An O vacancy (charge +1; the missing O was bonded to 2 Ga and 1 Zn; nearest metals Ga at 1.8 Å, Ga at 1.8 Å, Zn at 2.2 Å, Ga at 3.2 Å and In at 3.4 Å) in a-InGaZnO4 (low density, 5.24 g/cc) was studied in HSE06 on r2SCAN geometries (remark: not checked against measurements; a learned potential made the glass; this form is never the stable one in HSE06), where its standard deviation of the full EPR spectrum due to In, Ga and H hyperfine splittings equals 53.7 mT, its standard deviation of the complete electron paramagnetic resonance line shape from hyperfine coupling to all indium, gallium and hydrogen nuclei but the single largest contributor equals 20.4 mT and its participation ratio (PR) of the spin density as a fraction of a roughly 170-atom cell equals 0.045.